crystal  system  theory  remark  result
N,N'-diisopropyl-N'',N''-dimethylguanidine adsorbed on hydroxylated α-Al2O3(0001), with 15.3 bridging OH per nm²  coverage 0.73 per nm², intact  r²SCAN+rVV10  -  O-H(surf)···N hydrogen bond length (shortest, H···N) 2.10 Å; largest change in C-N bond length on adsorption 0.016 Å
SiMe2(NMe2)2 adsorbed on α-cristobalite SiO2(101) with 2.4 OSiMe3 and 2.4 OH per nm²  coverage 0.61 per nm², intact  r²SCAN+rVV10  one of several forms of this termination  O-H(surf)···N hydrogen bond length (shortest, H···N) 1.71 Å; largest change in Si-N bond length on adsorption 0.044 Å; largest change in C-N bond length on adsorption 0.027 Å